rev-vdW-DF2 run on bare W(110), band of the antisymmetric Mo-C stretch of C bonded to Mo and O (mixed with the skeletal bend at C bonded to Mo and O; 2 modes per cell) at the reacting site after the step Mo(CO)6 → Mo(CO)5* + CO*, 1.1 nm² cell (remark: such values missed their lab check in r2SCAN+rVV10; the product may have lower forms) finished: harmonic wavenumber (intensity-weighted mean) = 384 cm-1
LAK on r2SCAN geometries run on amorphous ternary oxide containing gallium and zinc in a mole ratio of 5 to 1, Ga atom (bonded to 5 O; to 4 O without the defect; 3.77 Å from the defect) at an O vacancy (charge 0; the missing O was bonded to 2 Ga and 1 Zn; nearest metals Ga at 1.3 Å, Zn at 1.8 Å, Ga at 2.4 Å, Ga at 2.9 Å and Zn at 3.5 Å) (remark: such values missed their lab check; a learned potential made the glass) finished: quadrupole coupling C_Q of ⁷¹Ga = 14.3 MHz
r2SCAN run on an O vacancy with added NH near the interface of amorphous SiO2 on amorphous InGaZnO4, 0.3 Å into the amorphous SiO2 from interface 1 (remark: one site in one model; a nearby site is lower; a lower state of another sort isn't counted; the passivant doesn't stay bonded at the defect; includes a wider rearrangement of the stack; not checked against measurements) finished: binding energy (positive if bound) relative to a free NH radical (charge +2 before and after) = 4.36 eV, binding energy (positive if bound) relative to a free NH radical (Fermi level at the VBM of amorphous InGaZnO4) = 4.72 eV, binding energy (positive if bound) relative to a free NH radical (Fermi level at mid-gap of amorphous InGaZnO4) = 4.36 eV
BEEF-vdW on rev-vdW-DF2 geometries run on bare Ni(111) surface, ordered monolayer of the carboxylic acid C5H10O2 (R-COOH → RCOO* + ½ H2, R = butyl) (remark: this kind of calculation missed its lab check) finished: packing density with the lowest energy per molecule (out of 3.85, 4.81 and 5.5) = 4.81 molecules/nm²
r2SCAN run on near-interface V_Ge in a SiO2/Si0.5Ge0.5(001) stack (Si0.5Ge0.5 strained to the Si lattice), Si0.5Ge0.5 side of interface 2, d = 9.0 Å, NN = 2 Ge + 2 Si (remark: one site in one model; a nearby site is lower; a lower state of another sort isn't counted; not converged with the cell's size; the same calculation in HSE06 missed its lab check) finished: effective correlation energy U (charge 0) = 0.35 eV, effective correlation energy U (charge -1) = 0.27 eV
PBEsol on rescaled r2SCAN geometries run on nickel monosilicide (NiSi) (#62), C trapped at a vacancy of Si (remark: not checked against measurements) finished: log10 of the vacancies per host atom needed to trap half of the C (100 °C) = -24.5, log10 of the vacancies per host atom needed to trap half of the C (400 °C) = -13.8, log10 of the vacancies per host atom needed to trap half of the C (800 °C) = -8.8
r2SCAN + harmonic transition-state theory run on tungsten semicarbide (W2C) (#162), O_i diffusion, direction of highest diffusivity, in the (001) plane, exposed to O2 at 1 bar, treated as a dilute solid solution with no compound precipitation (remark: not checked against measurements; beyond the dilute limit, so only a formal value) finished: log10 of the permeability in atoms/(m s) (100 °C) = 9.3, log10 of the permeability in atoms/(m s) (400 °C) = 12.8
r2SCAN ΔSCF run on a-InGaZnO (In:Ga:Zn = 1:3:2), In atom (with a share of the trapped electrons; neighbours O at 2.05, 2.19 and 2.27 Å; nearest metal In at 2.91 Å; 1.8 Å from the defect) at an O vacancy with one H 2.5 Å away (charge -1; as H on metal; the missing O was bonded to 2 In, 1 Ga and 1 Zn; the metals nearest to the vacant site are In at 1.8 Å, In at 1.9 Å, Ga at 2.3 Å, Zn at 2.5 Å and Zn at 3.7 Å) (remark: not checked against measurements; a learned potential made the glass; metals trap two of the electrons, and in HSE06 such forms are almost never as stable as charge +1; without the cell's charged background, about 0.2 eV higher per unit of positive charge) finished: core-level In 3d binding-energy shift (relative to its element's mean in the defect-free film) = -0.47 eV